crystal  symmetry  case  theory  remark  enthalpy of formation [eV per atom]
TiVSnS$_{6}$  No. 146  free-standing 2D crystal, 1 layer thick  LDA  doubtful: it includes the strain energy of another functional's geometry  -0.85
RhPt$_{2}$CuNi$_{4}$  No. 139  -  MACE-MPA-0 (machine-learned potential)  -  -0.05
Ir$_{2}$RhCo$_{3}$  No. 156  -  HSE06  doubtful: it includes the strain energy of another functional's geometry  -0.04
europium diselenide (EuSe$_{2}$)  No. 71  -  PET-OMat-S (machine-learned potential)  -  -1.31
Pd$_{3}$NiSb$_{8}$  No. 148  -  SevenNet-0 (machine-learned potential)  -  -0.33
WInO$_{4}$  No. 14  -  PBEsol  -  -1.89
Zr$_{12}$C$_{6}$AsP$_{2}$Se$_{3}$  No. 189  -  HSE06  -  -1.32
Mo$_{4}$Pd$_{3}$Pt$_{5}$  No. 5  -  vdW-DF-C09  doubtful: it includes the strain energy of another functional's geometry  -0.31
YScSe$_{2}$  No. 164  -  PET-OMat-S (machine-learned potential)  -  -1.66
LaCoIrGe2  I-4m2  -  LDA  doubtful: it includes the strain energy of another functional's geometry  -0.71
SrIr$_{2}$As$_{2}$  No. 139  -  HSE06  doubtful: it includes the strain energy of another functional's geometry  -0.73
Hf3Nb2C3N2  I4/mmm  -  r2SCAN+SOC  doubtful: it includes the strain energy of another functional's geometry  -1.29